Compound & Symmetry & Case & Functional & Remark & Result \\
\hline
quartz (SiO2) & P3_221 & Sn-for-Si substitution next to a H interstitial, charge 0, spin 1/2, about C1 symmetry, nucleus: O with 1 Si at 1.59 Å and 1 Sn at 1.94 Å, 1.94 Å from the atom with the most spin & HSE & - & a_iso(¹⁷O) -95.0 MHz; axial component of the ¹⁷O hyperfine tensor, (A∥ − A_iso)/2 -18.3 MHz; ¹⁷O quadrupole coupling constant -5.23 MHz; EFG asymmetry parameter η 0.45; ∫(ρ↑ − ρ↓) dV over the atom's Voronoi cell 0.111 electrons; PAW-sphere s spin population of the atom 0.011 electrons \\
lone Ta adatom at a step of Mo(110) whose edge runs along a close-packed row & - & - & transition-state theory on PBEsol with r²SCAN+rVV10's prefactor & the same calculation in r2SCAN+rVV10 missed its lab check on barriers & step-edge diffusion hop rate per path along the lower side of the step at 25 °C 47 s⁻¹; step-edge diffusion hop rate per path along the lower side of the step at 100 °C 6500 s⁻¹; step-edge diffusion hop rate per path along the lower side of the step at 250 °C 1.8e+06 s⁻¹; step-edge diffusion hop rate per path along the lower side of the step at 400 °C 3.9e+07 s⁻¹ \\
amorphous In-Ga-Zn oxide (In:Ga:Zn = 3:1:1) & - & In atom (bonded to 5 O at 2.07 to 2.22 Å) (the lower in coupling of 2 such), defect-free, quenched sample 2 & r²SCAN & such values missed their lab check, which had only other elements; a learned potential made the glass & C_Q (e²qQ/h) of ¹¹⁵In 157 MHz; EFG asymmetry parameter η 0.44 \\
surface-bound CH2CH on aluminum-terminated Al3Ta(110) & - & - & RPBE//rev-vdW-DF2 & the same calculation in rev-vdW-DF2 missed its lab check & formation energy relative to CH4(g) and H2(g) 2.72 eV \\